First-principles data

LDA predicts that a neutral Si vacancy (site 6 of 7) in GeSi13 (Imm2) (70-atom cell, Ge-rich) (remark: doubtful: it includes the strain energy of another functional's geometry) has a defect formation enthalpy ΔH_f of 3.23 eV.
HSE06 predicts that a neutral Na monovacancy (V_Na) in HfAu3NaTe4 (#215) (36-atom cell) has a theoretical largest eigenvalue gap in the neighborhood of the Fermi level of 1.346 eV and a theoretical HOMO-LUMO gap of 0.000 eV.
r2SCAN gives the Zn2NiSc3(110) surface (#123) (4.6 Å film) an electronic DOS in a window of about ±0.2 eV centered on the Fermi energy of 1.098 states/eV per atom.
PBEsol+DMFT gives MoOI4 (#1) a max. long-lived d moment (PM state) of 0.232 μB, a maximum equal-time d-shell moment of 1.754 μB and a quasiparticle mass enhancement factor m*/m_b of 1.094.
MGGAC predicts that Ti5GeSi2 (Ama2) has an electronic DOS in a window of about ±0.4 eV centered on the Fermi energy of 0.637 states/eV per atom.
r2SCAN+D3(BJ) predicts that Sn2TeS6 (#162) has a direction-averaged hole mass m_h (harmonic mean) of 1.475 mₑ.
MS-B86bl predicts that a Cl dopant on an O site (Cl_O) (3-fold site) in V2O5 (#12) (1 in 20) has a total magnetic moment per cell of 1 μB and a largest local magnetic moment (spin contribution) of 0.662 μB.
r2SCAN predicts that the GaScO3(001) surface (#15) (5.3 Å film) has a CBM depth below vacuum of 2.94 eV.
PBEsol predicts that the NiCoTe4(010) surface (#12) (5.7 Å film) has a surface formation energy of 0.82 J/m².
r2SCAN+SOC predicts that Zn2CaCs2Se4 (#12) has a m_e* of 0.26 mₑ.
HISS predicts that the GaIn2PSb2(100) surface (#119) (4.4 Å film) (remark: doubtful: it includes the strain energy of another functional's geometry) has a surface formation energy of 0.46 J/m².
HSE06 predicts that ZnSiO3 (#161) has a direction-averaged hole mass m_h (harmonic mean) of 2.073 mₑ.
PBEsol gives Zn2Cd2KAs3 (#166) a bulk modulus B of 42 GPa.
HSE06 predicts that CaMgLa2 (P4mm) has a theoretical bandgap energy of 0.00 eV.
r2SCAN+rVV10 gives a sheet of GeSb2Te4 (R3m) (1 layer) an average distance from each atom to its closest neighbor of 2.963 Å, a z_max − z_min of the atomic positions of 11.09 Å and a unit-cell parameter a of 4.219 Å.
HSE06 predicts that Ca substituting for K in a sheet of KOsOCl4 (1 in 4) (remark: doubtful: this k-mesh is coarse for a metal) has an E_vac − E_F of 7.30 eV.
HSE06 predicts that a neutral Si vacancy in GeSi4C4Sn (I-4) (40-atom cell, from the pure elements) has a defect formation enthalpy ΔH_f of 3.91 eV.
PBEsol gives the NiCeSb2(100) surface (#129) (13.0 Å film) an E_vac − E_F of 3.95 eV.
r2SCAN gives the K2NiF4-type Ca2SiO4(001) surface (5.8 Å film) an ionisation energy of 4.13 eV.
LDA gives the SnInAg(110) surface (#216) (11.7 Å film) an electronic DOS in a window of about ±0.2 eV centered on the Fermi energy of 0.491 states/eV per atom.
r2SCAN gives a sheet of MgV2Cl6 (C2/m) (2 layers) (remark: not the ground state) a largest local magnetic moment (spin contribution) of 2.624 μB.
HSE06 predicts that an Al dopant on a Ge site (Al_Ge) (site 2 of 4) in Sn3Ge4S3Se4 (#8) (1 in 12) (remark: doubtful: it includes the strain energy of another functional's geometry) has a ΔE_sub of -0.60 eV.
MS-B86bl gives a (10-10)-oriented film of ZnPtSr (about 12 Å thick (on the ordered crystal's own axes)) an E_vac − E_F of 2.11 eV.
r2SCAN+D3(BJ)-ATM predicts that a Sr dopant on a Ba site (Sr_Ba) in OsBaF6 (#166) (1 in 4) has a theoretical largest eigenvalue gap in the neighborhood of the Fermi level of 2.176 eV and a theoretical HOMO-LUMO gap of 0.598 eV.